Simulation summary

At the GGA-PBEsol level, a CuInP2S6-type monolayer of CuBiP2S6 at the transition state of uniform reversal with its dipole opposite to the polar form's (polar form with dipole up, applied vertical field D/ε0, positive upward, atoms fixed) (remark: not checked against measurements) shows an energy relative to its polar form at 2 V/nm of 176.11 meV per 10-atom cell.